Simulation summary

compound  symmetry  system  theory  remark  result
YGe₂Si  Cmcm  -  r²SCAN+rVV10  -  volume 20.0 Å³ per atom
La4Ti3O12  P31c  (0001) surface  r²SCAN  -  surface energy 0.86 J/m²
Sc₄Ni₂Rh₂SnTe₃  Cmm2  -  r²SCAN+rVV10  -  formation energy -1.01 eV per atom
Sr₇Mn₄O₁₅  I4/mmm  -  Boltzmann equation in r²SCAN+U  without scattering by spins  mean lattice thermal conductivity in r2SCAN+U at 300 K 6.34 W/(m K)
Bi5Pd2Ge3Sb5O30  C2  -  HSE  -  calculated band gap 2.63 eV
Ca2HgCdS4  R-3m  -  HSE  -  calculated least direct gap 2.68 eV
BaAlGe  P6₃/mmc  (101̄3) surface plane  r²SCAN  -  work function 2.74 eV
CoNi2  P-3m1  -  r²SCAN  -  bulk modulus 220 GPa